r2SCAN run on Ir2RhAg [P3m1] finished: lowest optical phonon frequency at Γ (imaginary shown as negative) = 64.01 1/cm